compound	symmetry	method	remark	ΔE$_f$ [eV per atom]
Sn$_3$Mg$_4$GeAs$_8$	P1	DFT (PBEsol)	doubtful: two programs disagree under PBEsol	-0.25